monoclinic AlInGa₂Zn₂O₈ (C2/m) by MACE-MPA-0+D3(BJ) (machine-learned potential) => E_f -2.10 eV atom⁻¹
tetragonal Ba₂SnPbO₆ (I4/m), (100) surface, film thickness 8.9 Å by PBE0@PBE (remark: doubtful: differences from other cells or methods may come from unequal k-meshes, smearings or other settings) => calculated band-gap energy 2.47 eV